When the dissociation of adsorbed SiF₃CH₃ into adsorbed SiF₂CH₃ and F on Mo/Si-terminated tetragonal MoSi₂(110) is calculated with rev-vdW-DF2 (remark: DFT didn't follow the whole path), the Si-F distance in the transition state (breaking bond) is 1.70 Å, the magnitude of the transition state's imaginary frequency (rigid slab) is 99 cm-1, the net Bader charge on the adsorbate in the transition state is -0.33 e and the zero-point correction to the forward barrier is -0.04 eV.